Simulation summary

Compound  Space group  Case  Method  Remark  Result
freestanding nanosheet of polar Pmn2_1-phase HfO2 with (011) faces and 3 cation layers  -  indexed with a = 3.4 Å, b = 5.1 Å, c = 3.8 Å, no adsorbates, positive and negative faces defined by the polarization of the unrelaxed slab  LDA on r2SCAN+rVV10 geometries  not checked against measurements  energy of the parent bulk crystal relative to the bulk monoclinic (P21/c) phase 101.0 meV per cation
silicon (100) surface in the 2×1 reconstruction with one chlorine atom bonded to each dimer atom  -  surface Si atom (bonded to Cl and 2 Si, and to C of the adsorbate; 1.8 Å below the adsorbate-free surface's top heavy atom) beside reacted benzaldehyde (inserted into a surface Si-Si bond), adsorbed at an areal density of 0.85/nm²  r2SCAN on r2SCAN+rVV10 geometries  other products may be lower  Bader charge on Si in the ground state 1.32 e; q_Bader(Si) with the core hole (hole charge included) 0.18 e
a-SiO2 with a surface OH coverage of 4.1 per nm²  -  reaction Ru(PhEt)(Et-chd) → Ru(PhEt)* + Et-chd (with further changes of bonds; Ru(PhEt)(Et-chd) = (1-ethyl-1,4-cyclohexadiene)(ethylbenzene)ruthenium), 1.45 nm² surface unit cell  rev-vdW-DF2//r2SCAN+rVV10  r2SCAN+rVV10 missed its lab check on barriers; a higher saddle may lie on the way; a lower path may exist; one patch of a glass that a learned potential made; other bonds change too; the adsorbed and transition states count from slightly different forms of the surface; the products lie above the transition state; the slab has a lower form  energy barrier with respect to the adsorbed state 1.54 eV
ZrN (B1) Σ17[001](410) STGB  -  -  r2SCAN meta-GGA  -  r_max of interstitial sites (site centre to nearest nucleus) 2.90 Å
amorphous In-Ga-Zn-O (In:Ga:Zn = 1:3:2)  -  O atom (bonded to 2 In and 1 Ga; 2.84 Å from the defect) at interstitial H (charge -1; as a hydroxyl; nearest metals Ga at 2.4 Å, Ga at 2.5 Å, Ga at 2.5 Å, Ga at 2.7 Å and In at 3.3 Å)  LAK on r2SCAN geometries  such values missed their lab check; a learned potential made the glass; it may ionize in a larger cell; metals trap two of the electrons, and in HSE06 such forms are almost never as stable as charge +1  ¹⁷O QCC (C_Q) 3.65 MHz
(011) boundary between two Pca21 Hf0.75Zr0.25O2 domains whose polarizations differ by 90° and meet head to tail  -  a twin that exchanges b and c, by the operation (-a,c,b), cations ordered with one Zr in each 12-atom cell  DFT (PBEsol)  not checked against measurements  domain wall energy per unit area 580 mJ/m²; areal energy barrier for the whole domain wall to move by one step, oxygen not leaving its cation tetrahedron 90.2 mJ/m²; polarisation change across the wall, with oxygen remaining in its cation tetrahedron 77.1 μC cm⁻²
Lu,Nb-codoped polar orthorhombic ZrO2 (Pca2₁) with 6.25% Lu and 6.25% Nb on the cation sites  -  zero stress, single Zr28Lu2Nb2O64 SQS, single domain, axis 1 ∥ long axis, axis 3 ∥ P (fluorite reference)  DFT (PBEsol)  not checked against measurements  elastic modulus C11 353 GPa; elastic modulus C22 368 GPa; elastic modulus C33 357 GPa; elastic modulus C23 123 GPa; elastic modulus C13 108 GPa; elastic modulus C12 140 GPa
N on O's site in amorphous Ga-Zn oxide (Ga:Zn = 5:1)  -  at an O site originally bonded to Ga at 1.84 Å, Ga at 1.92 Å, Ga at 1.96 Å  HISS  a learned potential made the glass; not checked against measurements, and a related check on crystals missed; a single hole may be bound too weakly; one site in one model  charge-state transition level (0/1+) under the CBM 2.49 eV; charge-state transition level (1−/0) under the CBM 1.60 eV; charge-state transition level (0/1+) referenced to the VBM 2.15 eV; charge-state transition level (1−/0) referenced to the VBM 3.03 eV
ferroelectric Pca2_1 Hf0.5Zr0.5O2(111) film sandwiched between Ru(0001) electrodes under short-circuit conditions  -  6 cation planes thick, ordered alloy, hcp Ru strained to fit the film, abrupt single-domain model, polarization counted from cubic fluorite, with 1 O added for each outermost cation at its top interface, polarized toward the top interface, at the interface that the polarization points toward  r2SCAN+rVV10  not checked against measurements  areal number density of film Hf to electrode Ru contacts 8.8 per nm²; minimum Hf(film)–Ru(electrode) interatomic distance d_min 3.70 Å; average Hf(film)–Ru(electrode) contact distance 3.74 Å
polar o-HfO2 with 6.25% of the cations replaced by Ti  -  in-plane lattice fixed to the polar phase's (111) plane at +3% biaxial strain, most stable orientation of this phase, one Hf30Ti2O64 special quasirandom structure  r2SCAN+rVV10  not checked against measurements  energy relative to the polar o-phase (Pca2_1) film 0.0 meV per formula unit
ZrO2 with the monoclinic P21/c structure, Sr acceptors on 3.12% of the cation sublattice, O-site vacancies (1.56%) providing charge compensation  -  in-plane lattice fixed to the polar phase's (001) plane at -2% biaxial strain, most stable orientation of this phase, one Zr31SrO63 special quasirandom structure  r2SCAN meta-GGA  not checked against measurements  one third of the trace of the static dielectric tensor at fixed strain 19.3; static relative permittivity perpendicular to the film plane, strain held fixed, long axis along the normal and twofold axis lying in the plane 16.6; tr(ε∞)/3 4.83; lowest principal low-frequency permittivity at constant strain, electronic plus ionic 16.3; second-largest principal static permittivity at constant strain 20.5; largest principal static dielectric constant at fixed strain 21.1
C1 W1  P-6m2  free-standing 0.51 nm thick (10-10) film, asymmetric slab of 4 atomic layers, C-terminated top surface  r2SCAN meta-GGA  this method missed its lab check on elements' work functions; magnetic here, unlike the bulk, perhaps spuriously  work function Φ averaged over both faces 5.34 eV
gas-phase dissociative ionization e⁻ + ReO2(NMe2) → ReO2 + NMe2⁺ + 2 e⁻  -  -  CCSD(T)//ωB97X-D3(BJ)  not checked against measurements; some of this molecule's thresholds have a large triples correction; a ground state's spin is unsure; the ion is taken intact, though it has a lower isomer  thermodynamic threshold energy at 0 K 13.48 eV
AlMe2Cl adsorbed on graphite(0001)  -  coverage 0.77 × 10¹⁴ cm⁻², molecular state  r2SCAN+rVV10  not checked against measurements  adsorption energy relative to ½ [AlMe2Cl]2 0.16 eV
Al2 O3  R-3c  corundum phase, relaxed shear deformation on the (11-20) plane in the [1-100] direction  r2SCAN meta-GGA  past the first instability in r2SCAN  normal strain εn across the shear plane at γ = 17.5% 2.5 %; normal strain εn across the shear plane at γ = 19.2% 3.1 %; normal strain εn across the shear plane at γ = 21% 3.6 %
Cl atom elimination from BCl3 upon gas-phase electron capture to leave the BCl2⁻ anion  -  -  r2SCAN-D4//ωB97X-D3(BJ)  not checked against measurements  thermodynamic threshold energy at 0 K 3.85 eV
the gas-phase silylation SiH2Cl2 + Si2Cl6 → SiH2ClSiCl3 + SiCl4  -  -  ωB97X-D3(BJ)  -  Si-Si distance (new bond in the first product) 2.32 Å; Si-Si Mayer bond order (new bond in the first product) 0.91; Hirshfeld partial charge on Si at the reaction center of the first product 0.25 e; Si–Cl internuclear separation for the new bond in the second-listed product 2.02 Å; MBO of the newly formed Si–Cl bond in product 2 1.25; Hirshfeld charge of the silicon atom in the second product 0.34 e
amorphous Si3N4 surface terminated with 4.3 NH2 and 4.3 NH per nm²  -  etch step (*N)2(*NH)Si(NH2) + HF(g) + HF(g) → (*N)(*NH)SiF(NH2) + *NH + HF(g) (HF breaking the Si-N back bond (to *N), with a second HF as the proton's relay), four-coordinate Si site, Si-N = 1.71/1.71/1.81/1.85 Å in the initial state, 1.81 Å bond dissociates, 1.16 nm² periodic cell  r2SCAN+rVV10  one patch of a glass that a learned potential made; one site of one small amorphous model; the surface is metastable, as it has a lower form  slab HOMO energy vs. vacuum before the reaction step -4.52 eV; vacuum-referenced lowest unoccupied eigenvalue of the slab prior to the step -0.78 eV
molecule of N2 occupying an interstice in an amorphous oxide of In and Ga in the atomic ratio 1:2  -  at a site beside a void where it rests at charge 0 as an N2 molecule, with N bonded to In at 2.55 Å, and N bonded to Ga at 2.12 Å, Fermi level at the conduction band minimum, against N2 gas  HISS  a learned potential made the glass; not checked against measurements; without dispersion; one site in one model  defect formation energy, q = 0 2.15 eV
Ca-doped SrZrO3 perovskite (4 Ca replacing Sr per 8 f.u.)  -  one quasi-random cell, stress-free, space group Pm  DFT (PBEsol)  not checked against measurements  ω_min of the optical phonons at Γ (40-atom cell, nonanalytic term excluded) 59 1/cm; ω_max(Γ) (optical modes, 40-atom cell, no LO-TO splitting) 768 1/cm
the gas-phase dissociation Ta(NEt)F3⁺ → Ta(NEt)F2 + F⁺  -  -  ωB97M-V//ωB97X-D3(BJ)  not checked against measurements  dissociation energy D_0 14.64 eV
ZnO in the B4 (wurtzite) structure  -  (0001) layer under equibiaxial strain of 0%, domain-wall-free polarity inversion through the h-BN-like layered structure  DFT-LDA  not checked against measurements  ferroelectric switching barrier 268.8 meV per formula unit
MoI2* + H* → MoI* + HI* on Mo(111)  -  -  optB88-vdW//rev-vdW-DF2  this method puts whole depositions too far uphill  reaction energy with each species adsorbed separately 2.43 eV
clean hexagonal La2O3(0001) surface  -  reaction La(acac)2* + Hacac(g) → La(acac)3* + H* (on O) at a top La atom (originally bonded to 6 O), surface unit cell of 1.20 nm²  r2SCAN+rVV10  not checked against measurements; a state may be metastable; crowded by its periodic images  reaction energy of the ligand uptake step -2.20 eV